First-principles data

crystal; symmetry; case; theory; remark; result
rhombohedral TiHfCN; R3m; neutral hydrogen at an interstitial site (H_{i}), 28-atom cell; PBE; -; electronic density of states near the Fermi level (within about 0.4 eV) 0.295 states/eV per atom
orthorhombic Mg-Al compound MgAl2; Cmcm; -; PBEsol; -; electronic density of states near the Fermi level (within about 0.4 eV) 0.411 states/eV per atom
L12 MnNi3; Pm-3m; aluminum substituting for nickel (Al_{Ni}), 4.17% Al; PBEsol; doubtful; "electronic density of states near the Fermi level (within about 0.4 eV) 0.907 states/eV per atom; spin polarization near the Fermi level 19.51 %"
tetragonal Y-Pt-Zn compound Y2PtZn; P4/mmm; -; r2SCAN; -; electronic density of states near the Fermi level (within about 0.4 eV) 0.547 states/eV per atom
trigonal Zr6CN5; P-3m1; neutral native carbon interstitial (C_{i}), 36-atom cell; LDA; -; electronic density of states near the Fermi level (within about 0.4 eV) 0.288 states/eV per atom
FeCu4Al5; P4/mmm; Ru substituting for Fe, 1 in 4; PBE; -; electronic density of states near the Fermi level (within about 0.4 eV) 0.300 states/eV per atom
tetragonal TiNbCN; I-4m2; -; PBEsol; -; "electronic density of states near the Fermi level (within about 0.4 eV) 0.346 states/eV per atom; formation energy referenced to the P4/mmm phases of TiNbN2 and TiNbC2 -30.83 meV atom⁻¹"
orthorhombic Ru-Ni-Cu-Al compound RuNiCu2Al4; Cmmm; -; PBE; -; electronic density of states near the Fermi level (within about 0.4 eV) 0.381 states/eV per atom
hexagonal Rb-Bi compound Rb3Bi; P6_3/mmc; neutral vacant rubidium site (Va_{Rb}) (11-fold site), 24-atom cell; PBE+D3(BJ); doubtful; electronic density of states near the Fermi level (within about 0.4 eV) 0.362 states/eV per atom
A15 Nb3Ga; Pm-3n; neutral vacant gallium site (Va_{Ga}), 32-atom cell; PBE; -; electronic density of states near the Fermi level (within about 0.4 eV) 1.297 states/eV per atom
hexagonal molybdenum vanadium sulfide (MoVS4); P-6m2; bromine substituting for sulfur (Br_{S}) (next to 3 V), 1 in 16; PBE+D3(BJ); -; "electronic density of states near the Fermi level (within about 0.4 eV) 0.309 states/eV per atom; net μ_spin per cell 0.002 μ_B; max. atomic spin moment ms 0.001 μ_B"
tetragonal BiNb2Ge2Sb; P4mm; -; PBEsol; -; electronic density of states near the Fermi level (within about 0.4 eV) 0.298 states/eV per atom